According to DFT-LDA, Sr3Sc3In2C2 (strontium scandium indium carbide) (space group P-4m2) has an E_form of -0.2 eV atom⁻¹.